Task: estimate the PBEsol result for the close-packed A-step edge (square microfacet) on the (111) face of cobalt disilicide (fluorite structure, unreconstructed, terrace ending in a whole Si-Co-Si layer, one layer high, from the vicinal (112) surface with terraces 8.7 Å wide, second lowest-energy edge termination in PBEsol at midway chemical potentials, whose least coordinated atom is Si with 5 neighbours, stoichiometric) (remark: the same calculation in r2SCAN+rVV10 missed its lab check).
Answer: step formation energy E_step per unit cell along the step 1223 meV and ledge energy per unit length 325.5 meV/Å

Task: estimate the RPBE on rescaled PBEsol geometries result for the ledge along [-12-10] on the (10-10)-oriented surface of elemental ruthenium [P6_3/mmc] (unreconstructed, terrace ending in a close pair of planes, one layer high, from the vicinal (20-21) surface with terraces 8.5 Å wide, lowest-energy edge termination in PBEsol, whose least coordinated atom is Ru with 8 neighbours) (remark: the same calculation in r2SCAN+rVV10 missed its lab check).
Answer: step formation energy E_step per unit cell along the step 224 meV and ledge energy per unit length 82.1 meV/Å

Task: estimate the PBEsol result for the ledge along [011] on the (100)-oriented surface of elemental rhodium [Fm-3m] (unreconstructed, one layer high, from the vicinal (5 -1 1) surface with terraces 6.7 Å wide) (remark: the same calculation in r2SCAN+rVV10 missed its lab check).
Answer: step formation energy E_step per unit cell along the step 227 meV and ledge energy per unit length 84.9 meV/Å

Task: estimate the PBEsol result for the ledge along [1-10] on the (110)-oriented surface of moly disilicide (C11b structure, unreconstructed, one layer high, from the vicinal (1 1 -1) surface with terraces 7.8 Å wide, lowest-energy edge termination in PBEsol at midway chemical potentials, whose least coordinated atom is Si with 5 neighbours, with 1 more Si atom per period than the crystal and its terraces would have) (remark: the same calculation in r2SCAN+rVV10 missed its lab check; not converged with the slab's thickness or the k-mesh).
Answer: step-edge formation energy per repeat (Δμ at the centre of the window between the elemental limits) 128 meV, E_step per unit length (μ midway between the pure-element limits) 28.4 meV/Å, E_step per period (Mo-rich, μ_Mo = μ of pure Mo) 581 meV and E_step per period (Si-rich, μ_Si = μ of pure Si) -324 meV

Q: What does RPBE on rescaled PBEsol geometries give for the step along [011] on the (100) surface of TiN [Fm-3m] (unreconstructed, one layer high, from the vicinal (3 -1 1) surface with terraces 4.5 Å wide, second lowest-energy edge termination in PBEsol at midway chemical potentials, whose least coordinated atom is Ti with 3 neighbours, with 0.5 fewer N atoms per period than the crystal and its terraces would have) (remark: the same calculation in r2SCAN+rVV10 missed its lab check)?
A: The step-edge formation energy per repeat (Δμ at the centre of the window between the elemental limits) is 1281 meV, the E_step per unit length (μ midway between the pure-element limits) is 423.3 meV/Å, the E_step per period (Ti-rich, μ_Ti = μ of pure Ti) is 514 meV and the E_step per period (N-rich, μ_N = μ of pure N) is 2049 meV.

Q: What does LDA on rescaled PBEsol geometries give for the ledge along [1-10] on the (110)-oriented surface of nickel monoaluminide [Pm-3m] (unreconstructed, one layer high, from the vicinal (2 2 -1) surface with terraces 5.7 Å wide, second lowest-energy edge termination in PBEsol at midway chemical potentials, whose least coordinated atom is Ni with 7 neighbours, with 0.5 fewer Al atoms per period than the crystal and its terraces would have) (remark: the same calculation in r2SCAN+rVV10 missed its lab check)?
A: The step-edge formation energy per repeat (Δμ at the centre of the window between the elemental limits) is 991 meV, the E_step per unit length (μ midway between the pure-element limits) is 247.0 meV/Å, the E_step per period (Ni-rich, μ_Ni = μ of pure Ni) is 636 meV and the E_step per period (Al-rich, μ_Al = μ of pure Al) is 1346 meV.

Task: estimate the r²SCAN+rVV10 on rescaled PBEsol geometries result for the open ledge with line direction [11-2] on the (111)-oriented surface of scandium trialuminide (L12 structure, unreconstructed, one layer high, from the vicinal (243) surface with terraces 8.6 Å wide, lowest-energy edge termination in PBEsol at midway chemical potentials, whose least coordinated atom is Sc with 6 neighbours, with 0.33 more Sc atoms per period than the crystal and its terraces would have) (remark: this method missed its lab check).
Answer: step-edge formation energy per repeat (Δμ at the centre of the window between the elemental limits) 1257 meV, E_step per unit length (μ midway between the pure-element limits) 125.8 meV/Å, E_step per period (Al-rich, μ_Al = μ of pure Al) 1583 meV and E_step per period (Sc-rich, μ_Sc = μ of pure Sc) 932 meV

Task: estimate the LDA on rescaled PBEsol geometries result for the ledge along [1-10] on the (110)-oriented surface of wolfram [Im-3m] (unreconstructed, one layer high, from the vicinal (3 3 -2) surface with terraces 4.7 Å wide) (remark: the same calculation in r2SCAN+rVV10 missed its lab check).
Answer: step formation energy E_step per unit cell along the step 1022 meV and ledge energy per unit length 230.0 meV/Å

Q: What does r²SCAN+rVV10 on rescaled PBEsol geometries give for the open step along [11-2] on the (111) surface of Ir [Fm-3m] (unreconstructed, one layer high, from the vicinal (354) surface with terraces 10.8 Å wide) (remark: this method missed its lab check)?
A: The step formation energy E_step per unit cell along the step is 1399 meV and the ledge energy per unit length is 296.9 meV/Å.

Task: estimate the PBEsol result for the step along [3-31] on the (110) surface of WSi2 (C11b structure, unreconstructed, one layer high, from the vicinal (4 3 -3) surface with terraces 7.9 Å wide) (remark: the same calculation in r2SCAN+rVV10 missed its lab check).
Answer: step formation energy E_step per unit cell along the step 1076 meV and ledge energy per unit length 137.2 meV/Å

Task: estimate the r²SCAN+rVV10 on rescaled PBEsol geometries result for the close-packed A-step edge (square microfacet) on the (111) face of copper [Fm-3m] (unreconstructed, one layer high, from the vicinal (223) surface with terraces 10.2 Å wide) (remark: this method missed its lab check).
Answer: step formation energy E_step per unit cell along the step 320 meV and ledge energy per unit length 126.7 meV/Å

Task: estimate the PBEsol result for the close-packed A-step edge (square microfacet) on the (111) face of nickel disilicide (fluorite structure, unreconstructed, terrace ending in a whole Si-Ni-Si layer, one layer high, from the vicinal (113) surface with terraces 5.5 Å wide, third lowest-energy edge termination in PBEsol at midway chemical potentials, whose least coordinated atom is Ni with 4 neighbours, with 1 fewer Si atom per period than the crystal and its terraces would have) (remark: the same calculation in r2SCAN+rVV10 missed its lab check).
Answer: step-edge formation energy per repeat (Δμ at the centre of the window between the elemental limits) 1050 meV, E_step per unit length (μ midway between the pure-element limits) 275.5 meV/Å, E_step per period (Ni-rich, μ_Ni = μ of pure Ni) 712 meV and E_step per period (Si-rich, μ_Si = μ of pure Si) 1388 meV

Task: estimate the PBEsol result for the ledge along [1-10] on the (110)-oriented surface of elemental tantalum [Im-3m] (unreconstructed, one layer high, from the vicinal (9 9 -2) surface with terraces 14.8 Å wide) (remark: the same calculation in r2SCAN+rVV10 missed its lab check).
Answer: step formation energy E_step per unit cell along the step 912 meV and ledge energy per unit length 196.5 meV/Å

Task: estimate the RPBE on rescaled PBEsol geometries result for the ledge along [1-11] on the (110)-oriented surface of ruthenium monoaluminide [Pm-3m] (unreconstructed, one layer high, from the vicinal (5 4 -1) surface with terraces 10.9 Å wide) (remark: the same calculation in r2SCAN+rVV10 missed its lab check).
Answer: step formation energy E_step per unit cell along the step 721 meV and ledge energy per unit length 137.9 meV/Å

Task: estimate the LDA on rescaled PBEsol geometries result for the ledge along [001] on the (110)-oriented surface of molybdenum [Im-3m] (unreconstructed, one layer high, from the vicinal (320) surface with terraces 11.1 Å wide) (remark: the same calculation in r2SCAN+rVV10 missed its lab check).
Answer: step formation energy E_step per unit cell along the step 687 meV and ledge energy per unit length 220.6 meV/Å